DFT results

| compound | space group | case | theory | remark | result |
|---|---|---|---|---|---|
| rhombohedral SmOF | - | - | r2SCAN | - | E_form -4.16 eV/atom |
| IrGeP | Pmn21 | (110) surface | r2SCAN | - | surface energy per unit area 1.39 J m⁻² |
| TiNi4H | P4/mmm, #123 | - | r2SCAN | - | magnetic moment 0.00 μ_B/atom |
| CuNb2O6 | P21/c, #14 | - | derived from displacements and Berry phases for the dielectric response (r2SCAN+U) | - | lowest IR-active phonon frequency 118 1/cm |
| Mg2BN2Cl | R-3m, #166 | - | HSE06 | - | calculated smallest direct band-gap energy Eg,dir 4.40 eV |
| Ti2NbC2 | C2/c, #15 | - | anisotropic Eliashberg theory in r2SCAN | - | anisotropic Migdal–Eliashberg critical temperature Tc (r²SCAN, SOC-corrected where applicable) 1.0 K |
| LiAgGaAlO4 | Pc, #7 | - | r2SCAN+rVV10 | - | bulk modulus K 100 GPa |
| GeIrSe | Pbca | - | r2SCAN+rVV10 | - | cell volume per atom 17.7 Å³ per atom |
| V3MoN4 (110) | Fmm2, #42 | - | r2SCAN | - | surface energy per unit area 2.97 J m⁻² |
| CsGa5Te8 (211) | I-4m2, #119 | - | r2SCAN+rVV10 | may be polar | surface energy per unit area 0.45 J m⁻² |
| Li3Co4Si8 | Pm-3m, #221 | - | PBEsol | - | calculated band gap 0.00 eV |
| TaNb4C4N | C2/m, #12 | - | r2SCAN with the coupling to phonons | - | linear specific heat coefficient at the r2SCAN level 17.52 mJ/(mol K²) |